First-principles data

According to B3LYP-D4/C-PCM with 12 explicit outer waters, the [Zr(C₂O₄)(OH)(H₂O)₄]⁺ cation in water (pentagonal bipyramidal, singlet, ligand bound by 2 carboxyl O; ligand, in any protonation state: oxalate) has a Zr–O(ligand carboxyl) bond distance (mean) of 2.194 Å, an average Zr–O distance to the hydroxo ligands of 1.965 Å, an average Zr–OH₂ bond length of 2.236 Å, a number of H-bonds donated to outer-shell waters of 9 and a number of HOH···solute hydrogen bonds from the outer waters of 3.